InAl3STe5 (Cm) (at p = 3 GPa) was studied in HSE (remark: doubtful), where its electron band mass equals 0.25 m₀.

Within HSE06+D3, tungsten(VI) chloride (R-3) (remark: doubtful) is found to have an electron band mass of 1.35 m₀.

Sr2Sc2O5 (C2/m) was studied in LDA, where its electron band mass equals 0.90 m₀.

Within LDA, Rb2Pt3S4 (Fmmm) (ε_biax = -3% in the (001) plane) (remark: doubtful) is found to have an electron band mass of 0.80 m₀.

Within LDA, Mg3Sn2ZnO6 (P4mm) (at 3 GPa) is found to have an electron band mass of 0.32 m₀.

n-butane (C4H10) (ε_biax = -1.2% in the (001) plane) was studied in rVV10 (remark: doubtful: two programs disagree under rVV10), where its electron band mass equals 1.92 m₀.

Within r2SCAN-L, B5SbAs4 (R3m) is found to have an electron band mass of 0.31 m₀.

A two-dimensional structure of plumbous iodide (under an in-plane biaxial strain of +1%) was studied in GGA-PBEsol, where its electron band mass equals 0.26 m₀.